Calculated properties

vdW-DF3-opt1 run on MgMoN2 (space group P63/mmc), +4.5% isotropic strain within the (10-10) plane finished: min. optical phonon freq. at Γ (imag. as negative) = 95.78 cm⁻¹